Simulation summary

## monoclinic Ca2HfZrO6 [P2_1/c]
r²SCAN with spin–orbit coupling results
valence-band spin splitting Δv: 0.00 meV
linear-in-k valence-band spin-splitting parameter: 0.00 eV Å
SOC-induced conduction-band spin splitting: 0.00 meV
conduction band spin splitting parameter αc: 0.00 eV Å

## Rb6Ge2O7 [P21/c]
r2SCAN meta-GGA results
second-order elastic constant C46: 1.0 GPa

## monoclinic RbK3Zn2Sn2 [Pm]
r²SCAN shifted to the HSE06 gap results
zero-frequency electronic refractive index: 3.10
electronic part of the relative permittivity (εel): 9.62
RI at 589 nm: 4.41
zero-frequency electronic birefringence Δn(0): 0.656
Δn at 589 nm: 1.520
direct absorption edge (α = 1 μm⁻¹): 1.00 eV

## Ba2ZnUO6 [Fm-3m]
r2SCAN meta-GGA results
U 5f orbital occupancy per atom: 2.5
occupied U 5f band centre relative to the VBM: -2.09 eV
O 2p orbital occupancy per atom: 4.9
occupied O 2p band centre relative to the VBM: -2.19 eV